compound & space group & theory & shear modulus G [GPa] & modulus of elasticity in tension [GPa] \\
\hline
monoclinic MgInF$_{5}$ & C2/c, #15 & r²SCAN & 42 & 109 \\
Ru4BeSi3 & I4/mmm & r²SCAN & 138 & 355 \\
tetragonal Ag$_{2}$BeGeSe$_{4}$ & I$\bar{4}$, #82 & r²SCAN & 18 & 50 \\
tetragonal Ta$_{2}$Te & P4/nmm, #129 & r2SCAN+rVV10 & 29 & 77 \\
CaLa5Se8 & I-4 & r2SCAN+rVV10 & 32 & 83 \\
trigonal Sm$_{2}$O$_{2}$Se & P$\bar{3}$m1, #164 & r2SCAN+rVV10 & 63 & 161 \\
Ca7Ge6 & Pnma & r²SCAN & 32 & 77 \\
TaFeGe & Pnma & r2SCAN+rVV10 & 89 & 231 \\
Ca2AuN & Cmcm & r²SCAN & 34 & 86 \\
rock salt ScSe & Fm$\bar{3}$m, #225 & r²SCAN & 45 & 116 \\
Lu6Ge4O17 & P2/c & r²SCAN & 51 & 134 \\
tetragonal RbNa(OH)$_{2}$ & I4/mcm, #140 & r2SCAN+rVV10 & 17 & 44 \\
monoclinic Pd$_{4}$B & C2/c, #15 & r²SCAN & 38 & 107 \\
orthorhombic Sc$_{5}$Sb$_{2}$ & Cmcm, #63 & r2SCAN+rVV10 & 45 & 112 \\
tetragonal Cd$_{2}$GeTe$_{4}$ & I$\bar{4}$, #82 & r²SCAN & 15 & 38 \\
Zr2W3Si4 & Pnma & r²SCAN & 104 & 269 \\
cubic VGe & P2$_{1}$3, #198 & r²SCAN & 79 & 204 \\
orthorhombic La$_{2}$GaP & Cmcm, #63 & r²SCAN & 34 & 86 \\
ZrAuGa & P-6m2 & r²SCAN & 70 & 180 \\
monoclinic Au$_{8}$In$_{3}$Sn & Cm, #8 & r²SCAN & 12 & 34 \\
rhombohedral Pt$_{9}$Ag$_{17}$Ge & R3m, #160 & r²SCAN & 43 & 118 \\
tetragonal PbSnO$_{3}$ & I4/m, #87 & r²SCAN & 21 & 54 \\
tetragonal Ni$_{18}$MnO$_{20}$ & I4/mmm, #139 & r2SCAN+U & 102 & 262 \\
orthorhombic Hf$_{4}$N & Pmna, #53 & r²SCAN & 81 & 204 \\
monoclinic Ge$_{3}$As$_{2}$P & C2/m, #12 & r²SCAN & 19 & 45 \\
Cu2ZnSnTe3Se & Cm & r2SCAN+rVV10 & 24 & 64 \\
cubic Mn$_{3}$SnC & Pm$\bar{3}$m, #221 & r²SCAN & 62 & 153 \\
CaAu2Cd5 & Immm & r²SCAN & 18 & 50 \\
cubic Nb$_{6}$FeAl & Pm$\bar{3}$, #200 & r²SCAN & 81 & 209 \\
monoclinic Cu$_{3}$AsSe$_{3}$S & Cm, #8 & r²SCAN & 28 & 75 \\
Ti8NiZn3 & P4/mmm & r²SCAN & 58 & 152 \\
Na3SnF7 & Cm & r2SCAN+rVV10 & 15 & 40 \\